First-principles data

| crystal | space group | system | functional | κ_L along a [W m⁻¹ K⁻¹] | lattice thermal conductivity along [010] [W m⁻¹ K⁻¹] | lattice thermal conductivity along [001] [W m⁻¹ K⁻¹] |
|---|---|---|---|---|---|---|
| La2MgNiO6 | R-3 | absolute temperature 300 K | r²SCAN+U | 2.7 | 2.7 | 3.4 |
| FHfN | P2_1/c | absolute temperature 300 K | r²SCAN | 3.6 | 6.5 | 8.1 |
| Ba2Mn2O5 | Pbam | absolute temperature 300 K | r²SCAN+U | 5.8 | 5.5 | 7.6 |
| Ba5Bi3F | I4/mcm | absolute temperature 300 K | r²SCAN+rVV10 | 0.49 | 0.49 | 0.44 |